First-principles data

crystal	symmetry	system	theory	remark	γ_surf [J m⁻²]
(001) Ba5Sb4 surface	No. 64	film thickness 9.0 Å	DFT-LDA	doubtful: it includes the strain energy of another functional's geometry	0.55
(010) Mn3ReO6 surface	No. 14	film thickness 10.5 Å	r2SCAN meta-GGA	not the ground state; doubtful	0.69
(100) BeHgS2 surface	No. 33	film thickness 12.8 Å	MACE-MPA-0 (machine-learned potential)	-	0.26
ThCu2P2	P-3m1	(11-20) surface, 5.9 Å film	SevenNet-l3i5 (machine-learned potential)	-	0.89